Q: What does LAK + Landauer transport give for fcc Cu Σ7 (111) twist boundary with Si (substituting for Cu, 2.58 solute atoms per nm²) (remark: the same calculation in r2SCAN missed its lab check on pure metals' clean boundaries; the solute changed the boundary's structure; may not be converged)?
A: The added area-specific resistance vs. the undoped boundary is 0.074 fΩ m², the areal resistance is 0.179 fΩ m², the average reflection probability R is 16.6 % and the areal Landauer conductance is 0.9293 ×10¹⁵ S/m².

Task: estimate the PBEsol + Landauer transport result for the Zn-doped Σ7 (321)[1̄11] symmetric tilt grain boundary of fcc Rh (substituting for Rh, 3.7 solute atoms per nm²) (remark: the same calculation in r2SCAN missed its lab check on pure metals' clean boundaries; may not be converged).
Answer: added area-specific resistance vs. the undoped boundary -0.018 fΩ m², areal resistance 0.489 fΩ m², average reflection probability R 52.8 % and areal Landauer conductance 1.081 ×10¹⁵ S/m²

Task: estimate the LAK + Landauer transport result for B solute at the fcc Ir Σ5 (001) twist boundary (interstitial, 1.35 solute atoms per nm²) (remark: the same calculation in r2SCAN missed its lab check on pure metals' clean boundaries; may not be converged).
Answer: added area-specific resistance vs. the undoped boundary 0.025 fΩ m², areal resistance 0.648 fΩ m², average reflection probability R 56.4 % and areal Landauer conductance 0.8691 ×10¹⁵ S/m²

Task: estimate the LAK + Landauer transport result for Ni substituting for Al at the Σ5 (310)[001] symmetric tilt grain boundary in θ-CuAl2 (2.2 solute atoms per nm²) (remark: the same calculation in r2SCAN missed its lab check on pure metals' clean boundaries; may include another fault beside the boundary; may not be converged).
Answer: added area-specific resistance vs. the undoped boundary 0.097 fΩ m², areal resistance 0.621 fΩ m², average reflection probability R 36.1 % and areal Landauer conductance 0.5810 ×10¹⁵ S/m²

Task: estimate the PBEsol + Landauer transport result for Σ3 (111)[11̄0] symmetric tilt grain boundary of CsCl-structured RuAl with substitutional Mo on Ru sites (3.24 solute atoms per nm²) (remark: the same calculation in r2SCAN missed its lab check on pure metals' clean boundaries; may not be converged).
Answer: added area-specific resistance vs. the undoped boundary 0.62 fΩ m², areal resistance 2.11 fΩ m², average reflection probability R 74.5 % and areal Landauer conductance 0.3527 ×10¹⁵ S/m²

Task: estimate the LAK + Landauer transport result for the Zn-doped Σ5 (310)[001] symmetric tilt grain boundary in bcc W (substituting for W, 1.26 solute atoms per nm²) (remark: the same calculation in r2SCAN missed its lab check on pure metals' clean boundaries; may not be converged).
Answer: added area-specific resistance vs. the undoped boundary 0.28 fΩ m², areal resistance 1.56 fΩ m², average reflection probability R 54.5 % and areal Landauer conductance 0.3485 ×10¹⁵ S/m²

Task: estimate the LAK + Landauer transport result for zinc at a Σ7 (321)[1̄11] symmetrical tilt grain boundary in body-centered cubic molybdenum (substituting for Mo, 2.69 solute atoms per nm²) (remark: the same calculation in r2SCAN missed its lab check on pure metals' clean boundaries; may not be converged).
Answer: added area-specific resistance vs. the undoped boundary 0.295 fΩ m², areal resistance 1.10 fΩ m², average reflection probability R 55.7 % and areal Landauer conductance 0.5076 ×10¹⁵ S/m²

Q: What does PBEsol + Landauer transport give for the Ag-decorated (112̄4)[11̄00] symmetric tilt grain boundary in hcp Ru (substituting for Ru, 3.1 solute atoms per nm²) (remark: the same calculation in r2SCAN missed its lab check on pure metals' clean boundaries; may not be converged)?
A: The added area-specific resistance vs. the undoped boundary is -0.060 fΩ m², the areal resistance is 0.681 fΩ m², the average reflection probability R is 54.4 % and the areal Landauer conductance is 0.7987 ×10¹⁵ S/m².

Q: What does PBEsol + Landauer transport give for Cu substituting for Al at the Σ5 (210)[001] symmetric tilt grain boundary in CsCl-type NiAl (1.36 solute atoms per nm²) (remark: the same calculation in r2SCAN missed its lab check on pure metals' clean boundaries; may not be converged)?
A: The added area-specific resistance vs. the undoped boundary is 0.040 fΩ m², the areal resistance is 0.823 fΩ m², the average reflection probability R is 45.7 % and the areal Landauer conductance is 0.5555 ×10¹⁵ S/m².

Task: estimate the PBEsol + Landauer transport result for Ru substituting for Ti at the (113) twin boundary in C54 TiSi₂ (2.79 solute atoms per nm², with a the shortest axis and c the longest) (remark: the same calculation in r2SCAN missed its lab check on pure metals' clean boundaries; the solute changed the boundary's structure; may not be converged).
Answer: added area-specific resistance vs. the undoped boundary 0.74 fΩ m², areal resistance 2.40 fΩ m², average reflection probability R 59.1 % and areal Landauer conductance 0.2459 ×10¹⁵ S/m²